First-principles data

r2SCAN with HSE06 band edges gives a Fe substitutional on Zn in tetragonal FPSrZn [P4/nmm, No. 129] (optimal growth conditions for forming the defect) a formation energy (charge +1, Fermi level at VBM) of -0.28 eV, a formation energy (charge 0, Fermi level at VBM) of 0.48 eV, a formation energy (charge -1, Fermi level at VBM) of 1.85 eV and a formation energy (charge -2, Fermi level at VBM) of 4.11 eV.

r2SCAN+rVV10 with HSE06 band edges predicts that Al on Ge's site in stannite Ag2CdGeSe4 [I-42m] (in the growth that favours it most) has a formation energy (charge 0, Fermi level at VBM) of 0.76 eV and a formation energy (charge -1, Fermi level at VBM) of 0.81 eV.

r2SCAN with HSE06 band edges predicts that Cl on N's site in Si2ON2 [Cmc21] (in the growth that favours it most) has a formation energy (charge +2, Fermi level at VBM) of -0.38 eV, a formation energy (charge 0, Fermi level at VBM) of 5.02 eV, a formation energy (charge -1, Fermi level at VBM) of 9.11 eV, a formation energy (charge -2, Fermi level at VBM) of 13.68 eV and a formation energy (charge -3, Fermi level at VBM) of 20.76 eV.

r2SCAN with HSE06 band edges predicts that a vacancy on the La sublattice in hexagonal HLaPo [P-6m2, No. 187] (optimal growth conditions for forming the defect) has a formation energy (charge -3, Fermi level at VBM) of 8.40 eV.

r2SCAN with HSE06 band edges predicts that a Tb substitutional on Ca in orthorhombic Ca3MgO4 [Cmmm, No. 65] (Wyckoff position 4f (0.25, 0.25, 0.5), growth conditions most favorable for the defect) (remark: further charges may be stable) has a formation energy (charge +1, Fermi level at VBM) of -4.24 eV and a formation energy (charge -1, Fermi level at VBM) of 6.62 eV.

r2SCAN with HSE06 band edges gives a P substitutional on S in orthorhombic S5Th2 [Pbcn, No. 60] (position 8d, fractional coordinates 0.1, 0.4, 0.15, growth limit with the lowest E_form for this defect) a formation energy (charge +3, Fermi level at VBM) of 1.01 eV, a formation energy (charge +2, Fermi level at VBM) of 1.58 eV, a formation energy (charge 0, Fermi level at VBM) of 2.44 eV and a formation energy (charge -1, Fermi level at VBM) of 2.97 eV.

r2SCAN with HSE06 band edges predicts that a F substitutional on O in rhombohedral Mg3O8V2 [R-3m, No. 166] (Wyckoff site 18h, x = 0.15, y = 0.85, z = 0.58, growth conditions giving the lowest defect formation energy) has a formation energy (charge +1, Fermi level at VBM) of -2.00 eV and a formation energy (charge 0, Fermi level at VBM) of 1.06 eV.

r2SCAN+rVV10 with HSE06 band edges gives a vacancy on the Cd sublattice in hexagonal CdS [P63mc, No. 186] (Wyckoff position 2b at (1/3, 2/3, 0.83), growth conditions that minimize the defect formation energy) (remark: further charges may be stable) a formation energy (charge +2, Fermi level at VBM) of 1.34 eV, a formation energy (charge +1, Fermi level at VBM) of 2.25 eV, a formation energy (charge 0, Fermi level at VBM) of 2.69 eV, a formation energy (charge -1, Fermi level at VBM) of 3.27 eV and a formation energy (charge -2, Fermi level at VBM) of 4.48 eV.

r2SCAN with HSE06 band edges gives Pb on Bi's site in Bi2Ti4O11 [C2/c] (in the growth that favours it most) (remark: further charges may be stable) a formation energy (charge +1, Fermi level at VBM) of 0.32 eV, a formation energy (charge 0, Fermi level at VBM) of 1.30 eV and a formation energy (charge -1, Fermi level at VBM) of 2.08 eV.

r2SCAN+rVV10 with HSE06 band edges gives N on O's site in S2I2O11 [P21/c] (site 4e at 0.25 0.22 0.81, in equilibrium with the phases into which the crystal would decompose) a formation energy (charge +1, Fermi level at VBM) of 3.92 eV, a formation energy (charge 0, Fermi level at VBM) of 4.67 eV and a formation energy (charge -1, Fermi level at VBM) of 6.70 eV.

r2SCAN+rVV10 with HSE06 band edges predicts that a N substitutional on Se in monoclinic As3SbSe6 [P21/m, No. 11] (2e (0.6, 0.25, 0.44), under optimal growth conditions for forming this defect) has a formation energy (charge +1, Fermi level at VBM) of 3.48 eV, a formation energy (charge 0, Fermi level at VBM) of 2.71 eV and a formation energy (charge -1, Fermi level at VBM) of 2.71 eV.

r2SCAN with HSE06 band edges predicts that a vacancy on the S sublattice in 6H-SZn [P63mc, No. 186] (Wyckoff position 2b at (1/3, 2/3, 0.29), growth conditions that minimize the defect formation energy) has a formation energy (charge +2, Fermi level at VBM) of -1.20 eV, a formation energy (charge +1, Fermi level at VBM) of 0.84 eV, a formation energy (charge 0, Fermi level at VBM) of 2.03 eV, a formation energy (charge -1, Fermi level at VBM) of 4.99 eV and a formation energy (charge -2, Fermi level at VBM) of 7.99 eV.

r2SCAN+rVV10 with HSE06 band edges gives F on Te's site in MgCd2ZnTe4 [I-4] (in the growth that favours it most) a formation energy (charge +1, Fermi level at VBM) of 1.18 eV, a formation energy (charge 0, Fermi level at VBM) of 2.87 eV, a formation energy (charge -1, Fermi level at VBM) of 3.78 eV, a formation energy (charge -2, Fermi level at VBM) of 6.54 eV and a formation energy (charge -3, Fermi level at VBM) of 9.04 eV.

r2SCAN with HSE06 band edges gives Li on Zn's site in AgZn2GaSe4 [I-42m] (in the growth that favours it most) a formation energy (charge 0, Fermi level at VBM) of 0.92 eV and a formation energy (charge -1, Fermi level at VBM) of 0.98 eV.

r2SCAN+rVV10 with HSE06 band edges predicts that antisite Hf on the Sn sublattice in orthorhombic HfS3Sn [Pnma, No. 62] (optimal growth conditions for forming the defect) (remark: further charges may be stable) has a formation energy (charge +2, Fermi level at VBM) of 0.02 eV.

r2SCAN with HSE06 band edges gives Al on Be's site in Be2Si2As3P [C2] (in the growth that favours it most) a formation energy (charge +1, Fermi level at VBM) of -0.33 eV and a formation energy (charge 0, Fermi level at VBM) of 1.22 eV.

r2SCAN with HSE06 band edges predicts that a vacancy on the Sc sublattice in orthorhombic S2Sc2Se [Immm, No. 71] (optimal growth conditions for forming the defect) (remark: further charges may be stable) has a formation energy (charge +3, Fermi level at VBM) of 1.76 eV, a formation energy (charge +1, Fermi level at VBM) of 2.40 eV, a formation energy (charge 0, Fermi level at VBM) of 3.55 eV, a formation energy (charge -1, Fermi level at VBM) of 3.93 eV and a formation energy (charge -3, Fermi level at VBM) of 5.34 eV.

r2SCAN+rVV10 with HSE06 band edges gives an O substitutional on S in rhombohedral S2Ti [R-3m, No. 166] (optimal growth conditions for forming the defect) a formation energy (charge 0, Fermi level at VBM) of 0.46 eV.

r2SCAN+rVV10 with HSE06 band edges gives a S substitutional on P in cubic ordered InAs0.25P0.75 [P-43m, No. 215] (optimal growth conditions for forming the defect) (remark: further charges may be stable) a formation energy (charge +1, Fermi level at VBM) of -0.66 eV and a formation energy (charge 0, Fermi level at VBM) of 0.47 eV.

r2SCAN+rVV10 with HSE06 band edges predicts that a Cl substitutional on O in α-OPb [P4/nmm, No. 129] (optimal growth conditions for forming the defect) (remark: further charges may be stable) has a formation energy (charge +1, Fermi level at VBM) of 0.61 eV and a formation energy (charge -1, Fermi level at VBM) of 4.61 eV.

r2SCAN with HSE06 band edges gives a vacancy on the O sublattice in monoclinic B3Ca4LaO10 [Cm, No. 8] (under growth conditions most conducive to the defect, on the 2a site at (0.17, 0, 0.08)) a formation energy (charge -4, Fermi level at VBM) of 26.74 eV.

r2SCAN+rVV10 with HSE06 band edges gives H in an interstitial position in hexagonal ordered LiBaSb0.5As0.5 [P-6m2, No. 187] (optimal growth conditions for forming the defect) a formation energy (charge +1, Fermi level at VBM) of 0.65 eV and a formation energy (charge -1, Fermi level at VBM) of 1.46 eV.

r2SCAN+rVV10 with HSE06 band edges predicts that a F substitutional on Te in rhombohedral AlCdSbTe [R3m, No. 160] (optimal growth conditions for forming the defect) has a formation energy (charge +1, Fermi level at VBM) of 1.11 eV, a formation energy (charge 0, Fermi level at VBM) of 2.13 eV, a formation energy (charge -1, Fermi level at VBM) of 2.60 eV, a formation energy (charge -2, Fermi level at VBM) of 4.60 eV and a formation energy (charge -3, Fermi level at VBM) of 6.91 eV.

r2SCAN with HSE06 band edges predicts that a Dy substitutional on Ag in triclinic AgInS5Zn3 [P1, No. 1] (under growth conditions most conducive to the defect, on the 1a site at (0.5, 0.52, 0.6)) has a formation energy (charge +2, Fermi level at VBM) of -0.81 eV and a formation energy (charge 0, Fermi level at VBM) of 3.12 eV.